Calculated properties

DD-PBE0 run on defect chalcopyrite zinc aluminum telluride finished: computed widest gap near the Fermi level = 2.382 eV, computed gap between filled and empty levels = 2.382 eV
HSE run on tetragonal calcium tungsten oxide(101) surface, t_film = 4.7 Å finished: surface energy = 0.40 J/m2
HISS run on CaScNi2Al4 [Amm2], (010) surface, 10.0 Å film finished: computed band gap = 0.00 eV
HSE run on Ni2AlP [P21/c], (001) surface, 7.8 Å film finished: work function = 4.74 eV
r²SCAN+SOC run on Hf2NbVN4 [Cm], point defect Va_V[0], supercell size: 32 atoms, reference: pure elements (remark: doubtful: it includes the strain energy of another functional's geometry) finished: defect formation energy = 0.73 eV
HSE run on Cu2ZrS3 [C2/m], (001) surface, 19.2 Å film finished: mean distance to the nearest neighbour = 2.317 Å, distance between the film's outermost nuclei = 18.47 Å, shortest distance between two atoms = 2.242 Å
BLYP run on Cu5ZnO8 [F-43m] finished: density of states within about 0.4 eV of the Fermi level = 0.655 states/eV per atom, spin polarisation near the Fermi level = 30.91 %, largest spin moment on one atom = 0.681 μB
PBEsol+D3 run on MgZn2Se3 [I-4m2], (100) surface, 8.1 Å film finished: electron affinity = 3.71 eV
r²SCAN run on Ba3Sr3Sn2O2 [R-3m] finished: lattice constant a = 7.500 Å, lattice constant c = 18.46 Å, density = 5.230 g/cm³, mean distance to the nearest neighbour = 2.860 Å, mean distance from Sn to its 12 nearest neighbours = 3.756 Å
mBEEF run on Co3Si [P6_3/mmc], point defect Sn_Si, sublattice concentration 1/6 finished: density of states within about 0.4 eV of the Fermi level = 0.763 states/eV per atom, spin polarisation near the Fermi level = -48.29 %, net spin moment of the cell = 22.57 μB, largest spin moment on one atom = 1.367 μB
r²SCAN run on LaAu4Sb [F-43m], point defect B_i[0], periodic cell with 24 atoms finished: largest shift of a host atom = 0.501 Å
r²SCAN run on alpha-vanadium(V) oxide, point defect P_O (2-fold site), dopant: P, 5% finished: lattice constant a = 3.576 Å, lattice constant b = 11.86 Å, lattice constant c = 4.261 Å, mean distance from the doped site to its 2 nearest neighbours = 2.368 Å, change in volume per atom = 2.820 %
SevenNet-l3i5 (machine-learned potential) run on Zr3Co [Cmcm] finished: energy of formation = -0.23 eV/atom
r²SCAN run on half-Heusler NbCoGe, point defect Vac_Nb[0], periodic cell with 48 atoms finished: mean outward shift of the defect site's first shell of neighbours = -0.095 Å, largest shift of a host atom = 0.095 Å
HSE run on AgZn2GaO4(100) surface [I-42m], t_film = 4.8 Å finished: mean distance to the nearest neighbour = 1.896 Å, distance between the film's outermost nuclei = 4.207 Å, shortest distance between two atoms = 1.790 Å
r²SCAN-L run on Sc3Pd2 [R-3] finished: density of states within about 0.4 eV of the Fermi level = 1.091 states/eV per atom
HISS run on CdHg3Te4 [R3m] finished: computed smallest direct gap = 0.472 eV
BLYP run on famatinite-type Cu3AsSe4, point defect Ir_Cu (site 2 of 2), sublattice concentration 1/12 finished: density of states within about 0.4 eV of the Fermi level = 0.412 states/eV per atom
r²SCAN+SOC run on WMo7 [P4/mmm], point defect Vac_W[0], in the tungsten-rich limit, using a cell of 32 atoms (remark: doubtful) finished: defect formation energy = 3.15 eV
HSE run on Al5S6 [C2/m] finished: computed band gap = 0.00 eV
GAM run on CdHgZn2Te2Se2 [Pm] finished: shear modulus (Hill average) = 15.36 GPa, Young's modulus (Hill average) = 40.07 GPa, highest zone-centre vibration of the computed cell = 162.6 cm⁻¹, energy of mixing from CdHgZn2Te4 and CdHgZn2Se4 in the Pm structure = 11.04 meV/atom, Poisson's ratio (Hill average) = 0.304, longitudinal speed of sound in a polycrystal = 3.120 km/s
PBEsol+DMFT run on β-CoGa, point defect Zr_Co, sublattice concentration 1/16 finished: largest lasting moment of a d shell in the paramagnet = 0.334 μB, largest instantaneous moment of a d shell = 1.399 μB
r²SCAN run on Ti4AgC3 [P6_3/mmc], point defect Au_Ag, dopant: Au, 16.7% finished: density of states within about 0.4 eV of the Fermi level = 0.425 states/eV per atom
TM run on WRu3Ge4 [R3], point defect Ru_W[0], supercell size: 32 atoms, reference: pure elements (remark: doubtful: it includes the strain energy of another functional's geometry) finished: defect formation energy = -0.86 eV